{"compound": "Ga3AlP3N", "space_group": "Pm", "method": "MACE-MPA-0 (machine-learned potential)", "GH [GPa]": 42.38, "VRH-averaged elastic modulus E [GPa]": 108.0, "highest phonon frequency at q = 0 for the cell used in the calculation [cm-1]": 441.2, "alloy formation enthalpy from the Pm parent compounds Ga3AlP4 and Ga3AlN4 [meV atom⁻¹]": 118.5, "Poisson's ratio (Voigt–Reuss–Hill average)": 0.274, "empirical-model Hv [GPa]": 6.400}
{"compound": "Cs2ZrBr6", "space_group": "P-3m1", "method": "PET-OMAD-S (machine-learned potential)", "GH [GPa]": 5.82, "VRH-averaged elastic modulus E [GPa]": 14.94, "elastic tensor component C11 [GPa]": 27.42, "elastic tensor component C12 [GPa]": 9.14, "elastic tensor component C13 [GPa]": 4.01, "elastic tensor component C33 [GPa]": 18.17}
{"compound": "MgCuN", "space_group": "P4_2/mmc", "method": "GGA-PBEsol", "GH [GPa]": 59.81, "VRH-averaged elastic modulus E [GPa]": 154.5, "elastic tensor component C11 [GPa]": 355.4, "elastic tensor component C12 [GPa]": 75.85, "elastic tensor component C13 [GPa]": 44.42, "elastic tensor component C33 [GPa]": 160.5}
{"compound": "RaCd2P2", "space_group": "P-3m1", "method": "PET-MAD-S 1.6 (machine-learned potential)", "GH [GPa]": 24.36, "VRH-averaged elastic modulus E [GPa]": 62.78, "elastic tensor component C11 [GPa]": 85.18, "elastic tensor component C12 [GPa]": 30.72, "elastic tensor component C13 [GPa]": 25.99, "elastic tensor component C33 [GPa]": 112.0}
{"compound": "Ti2Pt2InSb", "space_group": "I-42d", "method": "PET-OMat-S (machine-learned potential)", "GH [GPa]": 51.56, "VRH-averaged elastic modulus E [GPa]": 136.6, "elastic tensor component C11 [GPa]": 183.2, "elastic tensor component C12 [GPa]": 103.6, "elastic tensor component C13 [GPa]": 102.2, "elastic tensor component C33 [GPa]": 182.4}
{"compound": "Cs2CdSnI6", "space_group": "Fm-3m", "method": "PET-OMat-S (machine-learned potential)", "GH [GPa]": 6.47, "VRH-averaged elastic modulus E [GPa]": 17.17, "elastic tensor component C11 [GPa]": 28.81, "elastic tensor component C12 [GPa]": 10.31, "elastic tensor component C44 [GPa]": 5.08, "Poisson's ratio (Voigt–Reuss–Hill average)": 0.326}
{"compound": "ordered Cd0.5Zn0.5S0.25Se0.75", "space_group": "Amm2", "method": "Stillinger-Weber (force field)", "GH [GPa]": 32.43, "VRH-averaged elastic modulus E [GPa]": 83.34, "highest phonon frequency at q = 0 for the cell used in the calculation [cm-1]": 413.2, "Poisson's ratio (Voigt–Reuss–Hill average)": 0.285, "longitudinal wave velocity of the polycrystalline aggregate [km/s]": 4.503, "polycrystalline shear wave velocity [km/s]": 2.470}
{"compound": "MnCo5Sb", "space_group": "P4/mmm", "method": "MACE-MPA-0 (machine-learned potential)", "GH [GPa]": 56.21, "VRH-averaged elastic modulus E [GPa]": 147.4, "elastic tensor component C11 [GPa]": 178.2, "elastic tensor component C12 [GPa]": 106.6, "elastic tensor component C13 [GPa]": 104.2, "elastic tensor component C33 [GPa]": 182.3}
{"compound": "WMoRu5Ag", "space_group": "Amm2", "method": "SevenNet-0 (machine-learned potential)", "GH [GPa]": 43.89, "VRH-averaged elastic modulus E [GPa]": 124.7, "Poisson's ratio (Voigt–Reuss–Hill average)": 0.421, "longitudinal wave velocity of the polycrystalline aggregate [km/s]": 5.126, "polycrystalline shear wave velocity [km/s]": 1.894, "Debye temperature from elastic constants [K]": 258.7}
{"compound": "HfCoGe2Si2", "space_group": "R3m", "method": "SevenNet-l3i5 (machine-learned potential)", "GH [GPa]": 38.42, "VRH-averaged elastic modulus E [GPa]": 105.0, "elastic tensor component C11 [GPa]": 158.9, "elastic tensor component C12 [GPa]": 111.5, "elastic tensor component C13 [GPa]": 105.3, "elastic tensor component C33 [GPa]": 225.9}
{"compound": "Ni2B", "space_group": "P6_3/mmc", "method": "PET-OMat-S (machine-learned potential)", "GH [GPa]": 52.18, "VRH-averaged elastic modulus E [GPa]": 143.8, "elastic tensor component C11 [GPa]": 230.3, "elastic tensor component C12 [GPa]": 152.9, "elastic tensor component C13 [GPa]": 179.8, "elastic tensor component C33 [GPa]": 319.1}
{"compound": "Pt6SnSb", "space_group": "Fm-3m", "method": "PET-OMat-S (machine-learned potential)", "GH [GPa]": 34.58, "VRH-averaged elastic modulus E [GPa]": 97.56, "elastic tensor component C11 [GPa]": 227.2, "elastic tensor component C12 [GPa]": 159.6, "elastic tensor component C44 [GPa]": 35.09, "Poisson's ratio (Voigt–Reuss–Hill average)": 0.411}
{"compound": "ordered ZnS0.25Se0.5Te0.25", "space_group": "R3m", "method": "Stillinger-Weber (force field)", "GH [GPa]": 36.11, "VRH-averaged elastic modulus E [GPa]": 95.32, "elastic tensor component C11 [GPa]": 153.4, "elastic tensor component C12 [GPa]": 71.65, "elastic tensor component C13 [GPa]": 55.56, "elastic tensor component C33 [GPa]": 128.1}
{"compound": "Sc3Sb2Te", "space_group": "P-3m1", "method": "SevenNet-0 (machine-learned potential)", "GH [GPa]": 21.34, "VRH-averaged elastic modulus E [GPa]": 56.78, "elastic tensor component C11 [GPa]": 79.57, "elastic tensor component C12 [GPa]": 34.27, "elastic tensor component C13 [GPa]": 49.25, "elastic tensor component C33 [GPa]": 81.77}
{"compound": "ordered In0.8Al0.2Sb0.6As0.4", "space_group": "Imm2", "method": "SevenNet-0 (machine-learned potential)", "GH [GPa]": 13.91, "VRH-averaged elastic modulus E [GPa]": 37.55, "Poisson's ratio (Voigt–Reuss–Hill average)": 0.349, "empirical-model Hv [GPa]": 2.101, "longitudinal wave velocity of the polycrystalline aggregate [km/s]": 3.426, "polycrystalline shear wave velocity [km/s]": 1.648}
{"compound": "CdGaAlSeS2Te", "space_group": "P1", "method": "PET-OMat-S+D3(BJ) (machine-learned potential)", "GH [GPa]": 19.94, "VRH-averaged elastic modulus E [GPa]": 51.01, "Poisson's ratio (Voigt–Reuss–Hill average)": 0.279, "longitudinal wave velocity of the polycrystalline aggregate [km/s]": 3.806, "polycrystalline shear wave velocity [km/s]": 2.108, "Debye temperature from elastic constants [K]": 238.0}